formula & space group & case & theory & remark & result \\
\hline
gas-phase abstraction Mo((CH3)3CN)2Cl2 + CH3 → Mo(CH3C(CH2)(CH3)N)((CH3)3CN)Cl2 + CH4 & - & - & ωB97X-D3(BJ) & a species has a lower, rearranged form & q_Mo (Hirshfeld, product 1) 0.70 e \\
rhombohedral perovskite LaAlO$_{3}$ & - & strontium-hafnium pair (Sr$_{\mathrm{La}}$–Hf$_{\mathrm{Al}}$), ground-state structure at each charge state q & DFT-HSE06 & rough, as the host's stress is far from linear; not checked against measurements & minimum principal component of the elastic dipole tensor for q = 0 (positive = expansive) 18.6 eV; second-largest principal component of the elastic dipole tensor for charge state 0 (positive if the defect expands the lattice) 19.6 eV; elastic dipole tensor, max. principal value (q = 0, > 0 for expansion) 20.4 eV \\
reaction N2H4* → 2 NH2* on Rh(111) precovered with 1.9 (MeCp) per nm² & - & periodic surface cell of 1.57 square nanometres & harmonic transition-state theory on optB88-vdW//rev-vdW-DF2 & the same calculation in rev-vdW-DF2 missed its lab check on clean surfaces' barriers & log10 of the rate constant of the forward reaction in s⁻¹ at 200 °C 9.2; log10 of the rate constant of the forward reaction in s⁻¹ at 300 °C 9.7; log10 of the rate constant of the forward reaction in s⁻¹ at 400 °C 10.1; log10(k$_{rev}$/s⁻¹) at 300 °C, per site at unit coverages -2.1 \\
the reaction Ir(EtCp)(chd)* + O* → Ir(chd)* + cyclo[C(CH2CH3)(O)CHCHCHCH]* on Ir(211) & - & chd: 1,3-cyclohexadiene & harmonic transition-state theory on r2SCAN+rVV10//rev-vdW-DF2 & the same calculation in rev-vdW-DF2 missed its lab check on barriers; a much lower path may exist; only an estimate, as no saddle converged & log10(k$_{rev}$/s⁻¹) at 300 °C, per site at unit coverages -25.0 \\
cubic RhAl & Pm$\bar{3}$m, no. 221 & Os impurity, chemical potentials bounded by the elemental phases or spontaneous vacancy formation, competing compounds not considered & RPBE on r2SCAN geometries & the same calculation in r2SCAN missed its lab check; this route is in doubt & activation energy for Al-vacancy-mediated diffusion at equilibrium under Rh-rich conditions, referenced to the most stable site 3.37 eV; equilibrium activation energy for diffusion by the Al vacancy mechanism, relative to its most stable site (Al-rich limit) 8.13 eV \\
zinc-blende ZnSe & F$\bar{4}$3m, no. 216 & lithium-lithium pair (Li$_{\mathrm{Zn}}$–Li$_{\mathrm{Zn}}$), in the q = 0 charge state & DFT-r2SCAN & - & net atomic charge from Bader analysis for one Se atom 2.2 Å from the center of the defect -0.53 e; 2-atom average of the Se net atomic charge (Bader) at 3.0 Å from the defect center -0.93 e; 2-atom average of the Se net atomic charge (Bader) at 3.2 Å from the defect center -0.94 e; 2-atom average of the Zn net atomic charge (Bader) at 3.3 Å from the defect center 0.80 e; net atomic charge from Bader analysis for one Se atom 3.8 Å from the center of the defect -0.50 e; net atomic charge from Bader analysis for one Se atom 4.3 Å from the center of the defect -0.92 e \\
amorphous In-Ga oxide (In:Ga = 2:1) & - & In atom (bonded to 5 O; 3.71 Å from the defect) at interstitial H (charge -1; as a hydroxyl; nearest metals In at 2.8 Å, In at 2.9 Å, Ga at 2.9 Å, In at 3.0 Å and In at 3.1 Å) & DFT-r2SCAN & such values missed their lab check, which had only other elements; a learned potential made the glass; metals trap two of the electrons, and in HSE06 such forms are almost never as stable as charge +1; includes a lasting rearrangement of the glass & C_Q (e²qQ/h) of ¹¹⁵In 187 MHz; EFG tensor asymmetry 0.68 \\
monoclinic HfO$_{2}$ & - & nitrogen-niobium pair (N$_{\mathrm{i}}$–Nb$_{\mathrm{Hf}}$), charge 0, on the O site with 3 Hf at 2.04 to 2.14 Å, atom: Nb with 7 O at 1.98 to 2.31 Å and 1 N at 2.02 Å, part of the defect & r2SCAN ΔSCF & such values missed their lab check, which had only other elements & Nb 3d XPS chemical shift vs. Nb on the Hf site (q = +1) -0.86 eV; initial-state term of ΔE$_{B}$(Nb 3d) (reference: Nb on the Hf site, defect charge +1) -0.72 eV; final-state relaxation contribution to the Nb 3d BE shift (reference: Nb on the Hf sublattice at charge +1) -0.14 eV \\